Calculated properties

TlPbCl3 (space group Pnma), ion: Cl, by: vacancy, directions: 3 | a learned potential (on structures that it relaxed and DFT didn't) | migration barrier for Cl by vacancies in all three directions, by a learned potential: 0.24 eV